With ωB97X-D3(BJ), we obtain for gaseous TaBr5⁺ (doublet, rearranged, cation of: tantalum pentabromide) a ZPE of 0.124 eV and a highest harmonic vibrational frequency of 333 cm-1.